Computed values

At the GGA-PBEsol level, Cs2PtClF5 (I4mm) (remark: doubtful: the cell and its end members may not have kept one structure) shows an energy of mixing ΔE_mix (reference states: Cs2PtF6 and Cs2PtCl6, both in space group Fm-3m) of 17.01 meV per atom.